crystal, space group, theory, result
GeTe4Zn2, I-4, r2SCAN+rVV10, bulk elastic modulus 38 GPa
Ba7Ir6O19, C2/m, r2SCAN, TDDFT absorption depth at 30.4 nm 17.3 nm; TDDFT absorption depth at 58.4 nm 5.1 nm; reflectance at a wavelength of 30.4 nm from time-dependent density functional theory 1.74 %; reflectance at a wavelength of 58.4 nm from time-dependent density functional theory 15.1 %